Calculated properties

compound & space group & case & theory & remark & E$_{form}$ [eV] \\
\hline
tetragonal ordered CdS$_{0.5}$Te$_{0.5}$ & I-42d & neutral Te-on-S antisite defect, 40-atom cell, chemical potentials of the pure elements & r²SCAN+D3(BJ)+SOC & doubtful: it includes the strain energy of another functional's geometry & 0.62 \\